Calculated properties

We ran rev-vdW-DF2 on the reaction Ni(iPr-amd)2* → Ni(iPr-amd)* + iPr-amd* on Al/Ni-terminated NiAl(110) precovered with 12.2 Al per nm² (1.64 nm² cell, iPr-amd: N,N'-diisopropylacetamidinate) (remark: the saddle has no imaginary mode on a rigid slab; the surface itself rearranges) and found that its length of the breaking Ni-N bond in the transition state is 3.34 Å, its q_ads(TS), net Bader charge is -3.07 e and its ZPE correction to the forward barrier is -0.01 eV.